First-principles data

* O3-type NaCrS2 (R-3m), (11-20) surface, 8.8 Å film: r2SCAN+rVV10 E_vac − E_VBM 4.57 eV
* InGaSTe(100) (Pmn2_1, no. 31), d_slab = 4.1 Å: PBE0@PBE E_vac − E_VBM 5.99 eV